SrYAuTe3 in Pnma
functional: r2SCAN+rVV10
volume: 30.6 Å³/atom

Pt$_2$SeS$_3$ in C2/m, monoclinic
functional: r2SCAN+rVV10
gap slope with pressure: -155 meV/GPa
calculated gap slope with log volume: 4.54 eV
calculated least direct gap slope with log volume: 2.50 eV
hydrostatic bulk modulus: 29.3 GPa

V$_3$PdO$_9$ in C2/c, monoclinic
functional: DFT (r2SCAN)
hole mass (at 2° from c): 2.4 m_e
hole mass (along b): 3.6 m_e
hole mass (at 2° from the normal to the bc plane): 17 m_e

beta-Sn$_3$Co
functional: DFT (r2SCAN)
states at Fermi level with spin-orbit coupling: 0.30 per eV per atom

PtRhNb$_2$ in P4/mmm, tetragonal
functional: DFT (r2SCAN)
resistivity times mean free path along worst axis: 7.07 ×10⁻¹⁶ Ω m²

SnSrBa in P$\bar{6}$2m, hexagonal
functional: hybrid DFT (HSE06)
calculated band gap with spin-orbit coupling: 0.00 eV

SnHfS$_3$ in P2$_1$/m, monoclinic
functional: hybrid DFT (HSE06)
calculated least direct gap: 1.07 eV
calculated band gap with spin-orbit coupling: 0.93 eV
calculated least direct gap with spin-orbit coupling: 1.07 eV

EuLi$_2$GeO$_2$S$_2$ in C2, monoclinic
functional: DFT (r2SCAN)
mean Bader charge (Li): 0.90 e
mean Bader charge (Eu): 1.55 e
mean Bader charge (Ge): 1.92 e
mean Bader charge (O): -1.43 e
mean Bader charge (S): -1.20 e

CdRhKH$_6$ in P312, trigonal
functional: DFT (r2SCAN)
mean Bader basin volume (K): 22.6 Å³
mean Bader basin volume (Rh): 18.1 Å³
mean Bader basin volume (Cd): 19.7 Å³
mean Bader basin volume (H): 9.2 Å³

ZnAu$_2$Ni in Fm$\bar{3}$m, cubic
functional: DFT (r2SCAN)
states at the Fermi level per eV per atom of its element (Ni 3d): 0.87
states at the Fermi level per eV per atom of its element (Au 5d): 0.087
states at the Fermi level per eV per atom of its element (Zn 3d): 0.008

C$_{12}$H$_{14}$N$_2$O$_3$S in P$\bar{1}$, triclinic
functional: hybrid DFT (HSE06)
calculated least direct gap: 4.20 eV
calculated band gap with spin-orbit coupling: 4.20 eV

BiLiP$_2$O$_7$ in P2$_1$, monoclinic
functional: DFT (r2SCAN)
quadrupole coupling size (Bi): 202 MHz
highest NQR line (Bi): 32.9 MHz